formula; symmetry; system; method; density of states within about 0.4 eV of the Fermi level [states/eV per atom]
AlCNi₃; Pm-3m; -; optB88-vdW; 0.451
ZrClF; P6₃/mmc; -; PBEsol; 0.825
NiAs-type molybdenum mononitride; P6₃/mmc; -; AM05; 0.488
AlInGa2N2As2; Pmm2; 1 + 1 superlattice; PBE; 0.134
PtNiSi₂ (platinum nickel silicide); Pmc2₁; -; rSCAN; 0.242
VTaC₂ (vanadium tantalum carbide); R-3m; -; LAK; 0.403
ordered W₀.₇₅Mo₀.₂₅; P2/m; -; revPBE; 0.510
ordered Al₀.₅Ga₀.₅Sb; C222; -; r2SCAN; 0.349